Computed values

r²SCAN shifted to the HSE06 gap predicts that Cr2Ra3H12 in P-3m1 has a zero-frequency electronic refractive index of 1.88, an electronic dielectric constant of 3.53, an index of refraction n for 589 nm light of 1.92, a birefringence Δn at long wavelengths of 0.013, a refractive-index anisotropy at 589 nm of 0.014 and an Abbe number Vd of 27.

DFT (r2SCAN) predicts that caesium dodecaborate (Cs2B12H12) in Fm-3 has an elastic stiffness constant C11 of 15.9 GPa, an elastic stiffness constant C12 of 8.0 GPa and an elastic stiffness constant C44 of 5.9 GPa.